Simulation summary

Te-exposed Si(001) with incorporated Ge at Δμ_Te = −0.65 eV / r²SCAN / surface formation energy: 0.766 J m⁻² / mean surface stress: -1.10 N/m / distance to the nearest phase transition: 0.63 eV / E_segr: -0.00522 eV
(001) surface of Ge-containing Si at −4% strain and a relative Sb chemical potential of −0.42 eV / r²SCAN / surface formation energy: 0.844 J m⁻² / mean surface stress: -0.864 N/m / distance to the nearest phase transition: 0.52 eV / E_segr: -0.0419 eV
(001) surface of P-containing Ge at +3% strain and a relative Te chemical potential of −0.15 eV / LDA / surface formation energy: 0.597 J m⁻² / potential for clearing: -0.619 eV / mean surface stress: 0.0159 N/m / distance to the nearest phase transition: 0.47 eV / E_segr: 0.148 eV